Within r²SCAN, an O atom (bonded to 2 In and 1 Ga; 3.82 Å from the defect) at an O vacancy holding two H (charge +2; as one H on metal and a hydroxyl; the missing O was bonded to 3 In and 1 Ga; nearest metals Ga at 1.9 Å, In at 2.3 Å, In at 2.4 Å, In at 2.6 Å and In at 3.5 Å) in underdense amorphous InGaZnO$_4$ of density 5.53 g/cm³ (remark: such values missed their lab check; a learned potential made the glass; includes a lasting rearrangement of the glass) is found to have a NQCC C_Q for ¹⁷O of 6.09 MHz and an EFG asymmetry parameter η of 0.43.